Calculated properties

Task: estimate the LAK on r²SCAN geometries result for GaAs (F-43m) with Se on 3.7% of the As sites (8.1×10²⁰ cm⁻³) (periodic array of neutral dopants, at the undoped r2SCAN lattice, no spin-orbit coupling) (remark: not checked against measurements).
Answer: height of the L valley above the bottom of the conduction band in the pure host 0.272 eV and change from undoped to doped in the band-edge-referenced energy of the L conduction valley 0.076 eV

Q: What does LAK on r²SCAN geometries give for oxygen-doped GaAs (F-43m) with a dopant concentration of 6.9×10²⁰ atoms/cm³ (3.12% of the arsenic replaced) (periodic dopants in the neutral charge state, lattice vectors of the r2SCAN-relaxed undoped host, spin-orbit effects omitted) (remark: not checked against measurements; its carriers are neither clearly free nor bound)?
A: The height of the L valley above the bottom of the conduction band in the pure host is 0.269 eV.

Q: What does DFT (r2SCAN) give for bulk SiGe (F-43m) in which Bi substitutes for 6.25% of the Si (N_Bi = 1.5×10²¹ cm⁻³) (ordered alloy, neutral dopants in a periodic supercell, undoped r2SCAN lattice parameters, without SOC) (remark: not checked against measurements)?
A: The height of the L valley above the bottom of the conduction band in the pure host is 0.421 eV and the change from undoped to doped in the band-edge-referenced energy of the L conduction valley is 0.007 eV.

Q: What does TASK on r²SCAN geometries give for bismuth-doped GaAs (F-43m) with a dopant concentration of 6.9×10²⁰ atoms/cm³ (3.12% of the arsenic replaced) (periodic dopants in the neutral charge state, lattice vectors of the r2SCAN-relaxed undoped host, spin-orbit effects omitted) (remark: not checked against measurements)?
A: The height of the L valley above the bottom of the conduction band in the pure host is 0.337 eV and the change from undoped to doped in the band-edge-referenced energy of the L conduction valley is 0.008 eV.

Task: estimate the TASK on r²SCAN geometries result for cadmium-doped GaAs (F-43m) with a dopant concentration of 6.9×10²⁰ atoms/cm³ (3.12% of the gallium replaced) (periodic dopants in the neutral charge state, lattice vectors of the r2SCAN-relaxed undoped host, spin-orbit effects omitted) (remark: not checked against measurements).
Answer: height of the L valley above the bottom of the conduction band in the pure host 0.337 eV and change from undoped to doped in the band-edge-referenced energy of the L conduction valley 0.019 eV

Q: What does LAK on r²SCAN geometries give for boron-doped SiGe (F-43m) with a dopant concentration of 7.3×10²⁰ atoms/cm³ (3.12% of the germanium replaced) (ordered alloy, neutral dopants in a periodic supercell, undoped r2SCAN lattice parameters, without SOC) (remark: not checked against measurements)?
A: The height of the L valley above the bottom of the conduction band in the pure host is 0.451 eV and the change from undoped to doped in the band-edge-referenced energy of the L conduction valley is -0.017 eV.

Q: What does TASK on r²SCAN geometries give for nitrogen-doped SiGe (F-43m) with a dopant concentration of 2.2×10²⁰ atoms/cm³ (0.926% of the silicon replaced) (ordered alloy, neutral dopants in a periodic supercell, undoped r2SCAN lattice parameters, without SOC) (remark: not checked against measurements)?
A: The height of the L valley above the bottom of the conduction band in the pure host is 0.541 eV.

Q: What does DFT (r2SCAN) give for GaAs (F-43m) with Te on 6.25% of the As sites (1.4×10²¹ cm⁻³) (periodic array of neutral dopants, at the undoped r2SCAN lattice, no spin-orbit coupling) (remark: not checked against measurements)?
A: The height of the L valley above the bottom of the conduction band in the pure host is 0.411 eV and the change from undoped to doped in the band-edge-referenced energy of the L conduction valley is -0.037 eV.

Q: What does TASK on r²SCAN geometries give for carbon-doped GaAs (F-43m) with a dopant concentration of 6.9×10²⁰ atoms/cm³ (3.12% of the arsenic replaced) (periodic dopants in the neutral charge state, lattice vectors of the r2SCAN-relaxed undoped host, spin-orbit effects omitted) (remark: not checked against measurements)?
A: The height of the L valley above the bottom of the conduction band in the pure host is 0.337 eV and the change from undoped to doped in the band-edge-referenced energy of the L conduction valley is 0.194 eV.

Q: What does DFT (r2SCAN) give for SiGe (F-43m) with Bi on 3.12% of the Si sites (7.3×10²⁰ cm⁻³) (ordered alloy, periodic array of neutral dopants, at the undoped r2SCAN lattice, no spin-orbit coupling) (remark: not checked against measurements)?
A: The height of the L valley above the bottom of the conduction band in the pure host is 0.421 eV and the change from undoped to doped in the band-edge-referenced energy of the L conduction valley is 0.005 eV.

Q: What does TASK on r²SCAN geometries give for indium-doped SiGe (F-43m) with a dopant concentration of 7.3×10²⁰ atoms/cm³ (3.12% of the silicon replaced) (ordered alloy, neutral dopants in a periodic supercell, undoped r2SCAN lattice parameters, without SOC) (remark: not checked against measurements)?
A: The height of the L valley above the bottom of the conduction band in the pure host is 0.541 eV and the change from undoped to doped in the band-edge-referenced energy of the L conduction valley is 0.019 eV.

Task: estimate the HSE06 on r²SCAN geometries result for bulk GaAs (F-43m) in which Sn substitutes for 6.25% of the Ga (N_Sn = 1.4×10²¹ cm⁻³) (periodic dopants in the neutral charge state, lattice vectors of the r2SCAN-relaxed undoped host, spin-orbit effects omitted) (remark: not checked against measurements).
Answer: height of the L valley above the bottom of the conduction band in the pure host 0.414 eV and change from undoped to doped in the band-edge-referenced energy of the L conduction valley 0.011 eV

Q: What does LAK on r²SCAN geometries give for GaAs (F-43m) with Sn on 3.12% of the Ga sites (6.9×10²⁰ cm⁻³) (periodic array of neutral dopants, at the undoped r2SCAN lattice, no spin-orbit coupling) (remark: not checked against measurements)?
A: The height of the L valley above the bottom of the conduction band in the pure host is 0.269 eV and the change from undoped to doped in the band-edge-referenced energy of the L conduction valley is 0.026 eV.

Task: estimate the TASK on r²SCAN geometries result for SiGe (F-43m) with Sb on 1.56% of the Ge sites (3.7×10²⁰ cm⁻³) (ordered alloy, periodic array of neutral dopants, at the undoped r2SCAN lattice, no spin-orbit coupling) (remark: not checked against measurements).
Answer: height of the L valley above the bottom of the conduction band in the pure host 0.541 eV and change from undoped to doped in the band-edge-referenced energy of the L conduction valley 0.007 eV

Task: estimate the HSE06 on r²SCAN geometries result for phosphorus-doped SiGe (F-43m) with a dopant concentration of 7.3×10²⁰ atoms/cm³ (3.12% of the germanium replaced) (ordered alloy, neutral dopants in a periodic supercell, undoped r2SCAN lattice parameters, without SOC) (remark: not checked against measurements).
Answer: height of the L valley above the bottom of the conduction band in the pure host 0.427 eV and change from undoped to doped in the band-edge-referenced energy of the L conduction valley 0.011 eV

Task: estimate the DFT (r2SCAN) result for GaAs (F-43m) with Be on 3.7% of the Ga sites (8.1×10²⁰ cm⁻³) (periodic array of neutral dopants, at the undoped r2SCAN lattice, no spin-orbit coupling) (remark: not checked against measurements).
Answer: height of the L valley above the bottom of the conduction band in the pure host 0.410 eV and change from undoped to doped in the band-edge-referenced energy of the L conduction valley -0.015 eV